Calculated properties

Compound, Space group, System, Functional, Remark, Result
Al(C2H5)Cl2 adsorbed on Al-terminated NiAl(100), -, -, rev-vdW-DF2, this method missed its lab check, "chemisorption or physisorption energy (negative if bound) -2.62 eV; formation energy referenced to solid Al and gas-phase CH4, HCl and H2 -3.37 eV"
amorphous oxide of In and Zn in the atomic ratio 2:1, -, "O atom (bonded to 2 In and 2 Zn; 2.84 Å from the defect) at an O vacancy holding two H (charge 0; as two H on metals; the missing O was bonded to 1 In and 2 Zn; nearest metals Zn at 2.0 Å, In at 2.1 Å, Zn at 2.3 Å, In at 3.4 Å and In at 3.4 Å)", r2SCAN meta-GGA, not checked against measurements; a learned potential made the glass; with the core hole its sign may differ, "ΔEB(O 1s, initial state) with respect to the pristine-film O average 0.05 eV; initial-state ΔBE(O 1s) vs. the same atom without the defect 0.02 eV"
SiHI2NH2 + NH3 → SiI2(NH2)2 + H2 (gas-phase protonolysis), -, -, ωB97M-V//ωB97X-D3(BJ), -, enthalpy of reaction at 298 K -66.1 kJ mol⁻¹; reaction Gibbs energy ΔrG at 100 °C and 1 bar -50.7 kJ mol⁻¹; reaction Gibbs energy ΔrG at 200 °C and 1 bar -47.2 kJ mol⁻¹; reaction Gibbs energy ΔrG at 300 °C and 1 bar -44.1 kJ mol⁻¹; reaction Gibbs energy ΔrG at 400 °C and 1 bar -41.4 kJ mol⁻¹
amorphous Nb2O5 network, -, "reaction Nb-O + CH3OH → Nb-OCH3 + H-O of one molecule with one Nb-O bond, reactant complex, one 1.8 Å Nb–O bond chosen for a low-energy product, attacked Nb bonded to 5 O, leaving O bonded to 2 Nb at 142° to the reacting bond", r2SCAN+rVV10, a learned potential made the glass; other bonds change too, distance between the attacked Nb and the leaving O 1.91 angstrom; distance from the molecule-derived O to the attacked Nb site 2.28 angstrom; separation of the migrating hydrogen from the molecule-derived oxygen 1.05 angstrom; r(leaving O···transferred H) 2.53 angstrom
4H-SiC, -, "C self-interstitial paired with a Mg-for-Si substitution (C_{i}–Mg_{Si}), 4H polytype, charge -1, spin 1/2, on the quasi-cubic site of Si, about Cs symmetry, nucleus: Si with 5 C at 1.85 to 1.95 Å, 1.95 Å from the atom with the most spin", DD-PBE0 on HSE06 geometries, -, spin-up minus spin-down electron count in the atom's Voronoi cell 0.053 electrons
initially bare rutile SnO2(110) surface at HBr coverage of 3.1 nm⁻², -, "reaction HBr(g) → HBr(surface, split or whole), in-plane supercell area: 1.29 nm2", r2SCAN+rVV10, not checked against measurements; sensitive to the slab's thickness, mean energy change of the reaction on going from zero to this coverage -2.47 eV; mean energy of reaction for raising the coverage from 2.3 per nm² to this value -2.09 eV
m-HfO2, -, "Er-for-Hf substitution (Er_{Hf}), charge state -1", r2SCAN meta-GGA, -, Er-O bond length (2 nearest O atoms) 2.15 angstrom; Er–O stretching force constant for the 2 nearest O neighbors 6.3 eV/Å²; Er–O distance (3rd nearest O atom) 2.22 angstrom; Er–O stretching force constant for the 3rd nearest O atom 4.5 eV/Å²; Er–O distance (4th nearest O atom) 2.25 angstrom; Er–O stretching force constant for the 4th nearest O atom 3.2 eV/Å²
amorphous hydrogenated silicon carbonitride (a-SiCN:H) containing 21 at.% hydrogen (Si46N32C26H28 model), -, "reaction Si-H + H2 → Si-H + H2 of one molecule with one Si-H bond, one typical site, r(Si–H) = 1.46 Å, CN of attacked Si = 1 H + 3 N, CN of leaving H = 1 Si", rev-vdW-DF2 on r2SCAN+rVV10 geometries, not checked against measurements; the glass is a bond-switching model; this glass's gap and easiest reactions may be those of defects, E(pre-reaction complex) − E(empty glass) − E(free molecule) 0.14 eV
(10-10)-oriented AlN functionalized with a single OH at every surface Al site and a single H at every surface N site, -, "reaction O-H* + TiCl4 → O-TiCl3* + HCl (first ligand exchange), computational cell spanning 0.93 nm^2", transition-state theory on RPBE//r2SCAN+rVV10, r2SCAN+rVV10 missed its lab check on barriers; a higher saddle may lie on the way; other bonds change too; this method's largest rise lies between other states, log10 of the barrier-crossing rate in s⁻¹ per vacant site from the gas phase at 400 °C and 1 Torr -5.7
Zn2SnO4 (P4122) doped with 3.1×10^21 cm^-3 Mo on Sn sites (25% substitution), -, "periodically repeated neutral dopants, lattice constants fixed at the undoped r2SCAN values, no SOC", r2SCAN meta-GGA, not checked against measurements, "calculated mean energy of the majority-spin Mo d level in the gap relative to the VBM 1.79 eV; calculated E_min(Mo d, majority spin, gap) − E_VBM 1.63 eV; calculated majority-spin Mo d gap-level top, E − E_VBM 1.92 eV; occupation of the in-gap Mo d level in the majority-spin channel 100 %; share on Mo of the majority-spin Mo d level in the gap 73 %"
Si dangling bond (backed by two Si and one O) with added H near the interface of SiO2 on Si0.75Ge0.25(001) strained to Si, -, "Si0.75Ge0.25 side of interface 2, d = 0.8 Å", HSE06 hybrid DFT, one site in one model, net magnetic moment (spin only) in charge state 0 0.00 Bohr magnetons
zinc-blende GaAs, F-43m, "Si on Ga's site next to a vacancy of Ga, charge 0, spin 1, about C1 symmetry, nucleus: Si with 4 As at 2.36 to 2.40 Å, part of the defect, 6.11 Å from the atom with the most spin", HSE06 hybrid DFT, the ground state is unsure; the isotropic part lacks core polarization, smallest-magnitude principal value of the ²⁹Si hyperfine tensor -0.38 MHz; intermediate-magnitude principal value of the ²⁹Si hyperfine tensor -0.52 MHz; largest-magnitude principal value of the ²⁹Si hyperfine tensor -2.05 MHz
rutile (TiO2), -, Ga-for-Ti substitution (Ga_{Ti}), DD-RSH-CAM, a charge may not be stable; this method missed its lab check, ε(0/+) − Ev 0.88 eV
tetragonal (P4mm) PbTiO3(001) sandwiched between short-circuited Ir(001) electrodes, -, "16 cation planes thick, ending in TiO2 below and PbO above, fcc Ir strained to fit the film, abrupt single-domain model, polarized away from the top interface, planes counted from the interface that the polarization points away from", r2SCAN+rVV10, not checked against measurements, "avg. cation Bader charge, cation plane no. 7 1.43 e; avg. cation Bader charge, cation plane no. 8 2.30 e; avg. cation Bader charge, cation plane no. 9 1.43 e; avg. cation Bader charge, cation plane no. 10 2.30 e; avg. cation Bader charge, cation plane no. 11 1.43 e; avg. cation Bader charge, cation plane no. 12 2.30 e"
transition state of the gas-phase protolysis ScCp3 + N2H4 → Sc(NH2NH)Cp2 + CpH, -, reaction step 2 of 2 on the singlet potential energy surface, ωB97X-D3(BJ), -, Sc–C distance (bond broken in the reaction) 4.46 angstrom; bond order (Mayer) of the Sc–C bond broken on going from reactants to products 0.00; H–N distance (bond broken in the reaction) 1.34 angstrom; bond order (Mayer) of the H–N bond broken on going from reactants to products 0.34; Sc–N separation for the bond created by the reaction 2.14 angstrom; Mayer bond order of the new Sc–N bond made by the reaction 1.16
AlTi2N, "P6_3/mmc, No. 194", Os hopping between interstitial positions, PBEsol on r2SCAN geometries, not checked against measurements, "barrier to migration parallel to the (001) plane 0.56 eV; formation energy of the highest transition state for Os migration, referenced to bulk Os 2.69 eV"